Q: What does DFT-PBEsol give for a neutral Nb-site vacancy (V_Nb) in A15 Nb3Pt (supercell of 32 atoms) (remark: doubtful)?
A: The density of states within about 0.4 eV of the Fermi level is 0.966 states/eV per atom.

Q: What does DFT (LDA) give for a neutral Ta vacancy in ZrTa2C3 (P-3m1) (24-atom cell)?
A: The density of states within about 0.4 eV of the Fermi level is 0.264 states/eV per atom.

Q: What does DFT-r2SCAN give for substitutional Mn on the Ni site (Mn_Ni) in PtNiAl3 (#156) (1/6 substitution)?
A: The density of states within about 0.4 eV of the Fermi level is 0.257 states/eV per atom, the spin polarisation near the Fermi level is -14.77 %, the net spin moment of the cell is 3.353 μB and the largest spin moment on one atom is 3.352 μB.

Q: What does DFT-PBEsol give for SnSi5Ge5C (#6)?
A: The density of states within about 0.4 eV of the Fermi level is 0.123 states/eV per atom.

Q: What does DFT-PBE give for Ta substituting for Nb in NbSF2 (P4/mmm) (25% Ta)?
A: The density of states within about 0.4 eV of the Fermi level is 0.489 states/eV per atom.

Q: What does DFT-r2SCAN give for Te substituting for P in Pd8PI (P-4) (1 in 4)?
A: The density of states within about 0.4 eV of the Fermi level is 0.488 states/eV per atom.

Q: What does DFT-PBEsol give for W4Ag (#139)?
A: The density of states within about 0.4 eV of the Fermi level is 0.814 states/eV per atom.

Q: What does LDA (VWN) give for L10 PdPt (#123) (remark: doubtful)?
A: The density of states within about 0.4 eV of the Fermi level is 1.587 states/eV per atom.

Q: What does optB88-vdW give for PtSeTe (P3m1)?
A: The density of states within about 0.4 eV of the Fermi level is 0.325 states/eV per atom.

Task: estimate the DFT-PBE result for substitutional B on the C site (B_C) (site 1 of 2) in Ti5Al2C3 MAX phase (16.7% B-doped).
Answer: density of states within about 0.4 eV of the Fermi level 0.443 states/eV per atom

Q: What does vdW-DF-cx give for Mg2Cu2SnSb (#31)?
A: The density of states within about 0.4 eV of the Fermi level is 0.260 states/eV per atom.

Task: estimate the RPBE result for substitutional Ga on the Si site (Ga_Si) (site 2 of 2) in PtPdSi2 (#31) (6.25% Ga-doped).
Answer: density of states within about 0.4 eV of the Fermi level 0.248 states/eV per atom

Q: What does DFT-r2SCAN give for Mg6CuSb (#38)?
A: The density of states within about 0.4 eV of the Fermi level is 0.308 states/eV per atom.

Q: What does DFT-PBE give for P substituting for N in ZrN (P63/mmc) (25% P)?
A: The density of states within about 0.4 eV of the Fermi level is 0.434 states/eV per atom.

Task: estimate the DFT-r2SCAN result for neutral H at an interstitial site (H_i) in ordered Sn0.2Ge0.8 (#12) (supercell of 30 atoms) (remark: doubtful).
Answer: density of states within about 0.4 eV of the Fermi level 0.128 states/eV per atom

Task: estimate the DFT-PBE result for Ge substituting for Bi in K2AgBiSb2 (P-4m2) (1 in 4).
Answer: density of states within about 0.4 eV of the Fermi level 0.261 states/eV per atom